Relaxed structures from a DFT study of Al on Hf's site next to Ti on Hf's site in HfO2 (P21/c)

They can include metastable forms, forms that only their symmetry keeps from distorting, and reference structures, such as a clean host or a free molecule. Many lattices were held, and may come from another functional. Learned potentials proposed many of the starting structures, and made any amorphous part.

A supercell with the defect (1 Al, 46 Hf, 96 O and 1 Ti atoms, charge -1), relaxed in r2SCAN:
144
Lattice="-4.2489 10.3633 -5.2169 4.2489 10.3633 5.2169 11.0918 -5.1816 -5.2374" pbc="T T T"
Hf 7.713 5.376 -8.929
O 6.159 6.508 -7.957
O 6.67 3.876 -7.709
O 6.655 9.007 -7.727
O 8.457 0.874 -7.055
O 3.397 6.045 -7.061
O 8.481 6.063 -7.04
O 8.365 11.361 -7.013
Hf 5.139 10.205 -6.767
Hf 5.114 4.956 -6.742
Hf 7.292 2.385 -6.341
Hf 2.227 7.558 -6.327
Hf 7.3 7.557 -6.324
O 9.011 -1.718 -6.04
O 3.902 3.475 -6.022
O 9.018 3.46 -6.04
O -1.232 8.669 -6.012
O 3.923 8.662 -6.028
O 8.998 8.668 -6.023
O 10.854 -3.942 -5.351
O 5.718 1.257 -5.361
O 10.867 1.279 -5.414
O 0.637 6.446 -5.359
O 10.837 6.441 -5.353
O 10.838 11.631 -5.355
O 5.903 11.716 -5.438
O 5.749 6.442 -5.342
O 0.622 11.629 -5.328
O 6.222 3.926 -5.103
O 1.112 9.109 -5.113
O 6.223 9.142 -5.116
O 8.018 1.72 -4.447
O 2.961 6.884 -4.443
O 8.056 6.903 -4.423
O -2.189 12.086 -4.406
O 2.983 12.05 -4.447
O 8.142 12.142 -4.419
Hf 4.701 13.169 -4.175
Ti 9.683 13.217 -4.165
Hf 9.767 -2.366 -4.139
Hf 4.657 2.802 -4.138
Hf 9.777 2.762 -4.128
Hf -0.458 7.996 -4.146
Hf 4.668 8.005 -4.149
Hf 9.779 7.984 -4.148
Hf -0.49 13.199 -4.108
Hf 6.915 10.621 -3.757
Hf 6.88 0.21 -3.708
Hf 11.947 0.274 -3.701
Hf 1.761 5.401 -3.716
Hf 6.903 5.396 -3.688
Hf 11.99 5.359 -3.699
Hf 1.759 10.594 -3.701
Hf 11.944 10.613 -3.735
Hf 6.886 15.75 -3.725
O 8.54 -0.935 -3.408
O 3.469 4.291 -3.408
O 8.623 4.297 -3.419
O -1.644 9.489 -3.411
O 3.461 9.472 -3.409
O 8.601 9.508 -3.445
O 8.635 14.61 -3.432
O 3.481 14.656 -3.422
O 10.252 1.167 -2.928
O 0.198 6.516 -2.755
O 5.319 11.687 -2.782
O 10.389 11.76 -2.784
O 5.302 1.329 -2.732
O 5.321 6.512 -2.733
O 10.433 6.482 -2.74
O 0.188 11.712 -2.724
O 5.324 16.868 -2.749
O 5.775 -1.341 -2.502
O 5.793 3.844 -2.495
O 0.668 3.854 -2.501
O 0.672 9.041 -2.5
O 5.804 9.034 -2.515
O 10.892 9.027 -2.512
O 0.64 14.24 -2.484
O 5.801 14.206 -2.51
O 10.933 3.676 -2.434
O 2.511 0.896 -1.814
O 7.62 0.877 -1.821
O 7.652 6.043 -1.814
O 12.727 6.035 -1.813
O 2.524 6.077 -1.839
O 7.617 11.245 -1.836
O 2.515 11.264 -1.826
O 2.511 16.433 -1.819
Hf 4.218 -0.217 -1.525
Hf 9.404 4.893 -1.534
Hf -0.907 4.967 -1.537
Hf 4.224 4.965 -1.528
Hf -0.903 10.139 -1.512
Hf 4.232 10.148 -1.543
Hf 9.334 10.161 -1.549
Hf 4.221 15.327 -1.538
Hf -0.996 15.405 -1.51
Hf 1.312 2.379 -1.082
Hf 6.442 2.366 -1.089
Hf 6.459 7.542 -1.108
Hf 11.55 7.546 -1.104
Hf 1.334 7.562 -1.109
Hf 6.445 12.737 -1.102
Hf 1.302 12.754 -1.092
Hf 1.299 17.914 -1.074
Al 11.704 2.448 -0.904
O 3.022 3.491 -0.784
O 8.157 3.473 -0.803
O 3.041 8.674 -0.798
O 8.162 8.655 -0.821
O 3.026 13.838 -0.803
O 13.244 3.455 -0.744
O 4.878 6.436 -0.123
O 9.993 6.418 -0.128
O 4.871 11.626 -0.138
O 0.221 3.938 0.114
O 5.351 3.919 0.121
O 10.545 3.907 0.105
O 0.244 9.105 0.125
O 5.362 9.107 0.111
O 10.472 9.098 0.099
O 0.225 14.296 0.117
O 5.349 14.287 0.103
O 0.181 19.431 0.154
O 2.085 6.896 0.77
O 7.19 6.894 0.79
O 12.323 6.862 0.767
O 2.062 12.054 0.799
O 7.188 12.071 0.785
O 2.085 17.25 0.79
Hf 3.791 7.989 1.082
Hf 8.904 7.986 1.075
Hf 3.768 13.174 1.085
Hf 6.005 5.392 1.526
Hf 5.997 10.584 1.521
O 2.567 4.335 1.84
O 2.609 9.463 1.838
O 7.714 9.484 1.804
O 2.585 14.669 1.8
O 4.428 6.525 2.491
O 4.43 11.7 2.491
O 4.925 9.038 2.743
Hf 3.334 10.11 3.734
